First-principles data

1. Cs2Rb2AuBr3 in Cmmm, No. 65: r2SCAN enthalpy of formation -1.63 eV/atom